{"compound": "triclinic La2MnHfW6O24", "space_group": "P1, triclinic", "method": "r²SCAN", "density [g/cc]": 7.08, "energy above the lowest-energy combination of other phases [meV/atom]": 54, "cohesive energy [eV per atom]": 6.59}
{"compound": "cubic YNbRu2 (210) surface", "space_group": "Fm-3m, cubic", "method": "r²SCAN", "specific surface energy [J m-2]": 2.06}
{"compound": "tetragonal CaV3O6", "space_group": "P42/nmc, tetragonal", "method": "r²SCAN", "net spin moment [μB per atom]": 0.50}
{"compound": "rhombohedral bismuth(III) selenide", "method": "r²SCAN+rVV10", "ΔH_f [eV per atom]": -0.44, "measured": "formation enthalpy -33.45 kcal/mol, or -0.2901 eV/atom (298 K, thermochemical measurement)"}
{"compound": "orthorhombic RbAuSe", "space_group": "Cmcm, orthorhombic", "method": "r²SCAN+rVV10", "ΔH_f [eV per atom]": -0.82}
{"compound": "orthorhombic La2CuInSe5", "space_group": "Cmc21, orthorhombic", "method": "r²SCAN+rVV10", "net spin moment [μB per atom]": 0.00}
{"compound": "HgAl2SnS6", "space_group": "P-4", "system": "(001) surface", "method": "r²SCAN+rVV10", "specific surface energy [J m-2]": 0.13}
{"compound": "Zn2PtO4", "space_group": "P2/c", "system": "(10-1) surface", "method": "r²SCAN", "specific surface energy [J m-2]": 1.18}
{"compound": "monoclinic Pb2TiOF6 (111) surface", "space_group": "C2/m, monoclinic", "method": "r²SCAN", "specific surface energy [J m-2]": 0.28}
{"compound": "alpha-calcium nitride", "method": "HSE06", "calculated band gap E_g [eV]": 2.05, "measured": "band gap 1.55 eV (α, anti-bixbyite)"}
{"compound": "calcite-type iron borate", "system": "element: Li", "method": "r²SCAN+U", "mean lithium binding energy at interstitial sites [eV]": 2.47, "average open-circuit voltage (OCV) for Li insertion [V]": 2.47, "volumetric strain ΔV/V_0 due to filling with Li [%]": 29.7, "energy above the convex hull of competing phases when fully loaded with lithium [meV/atom]": -1}
{"compound": "triclinic Ba24AuIn16P31", "space_group": "P1, triclinic", "system": "carriers: holes", "method": "HSE06 without spin-orbit coupling, at 300 K", "hole density-of-states effective mass (HSE06, no SOC) [m_e]": 2.79}
{"compound": "monoclinic PbCu7W8O32", "space_group": "C2, monoclinic", "method": "r²SCAN+U", "average volume per atom [Å³/atom]": 11.2}
{"compound": "monoclinic KY2InSe4", "space_group": "P2/m, monoclinic", "method": "r²SCAN+rVV10", "modulus of elasticity in shear [GPa]": 26, "elastic modulus (E) [GPa]": 66}
{"compound": "rhombohedral Mg2TeSe", "space_group": "R3m, rhombohedral", "method": "HSEsol", "calculated band gap E_g [eV]": 2.55}
{"compound": "orthorhombic SrMgPd (112) surface", "space_group": "Pnma, orthorhombic", "method": "r²SCAN", "specific surface energy [J m-2]": 0.72}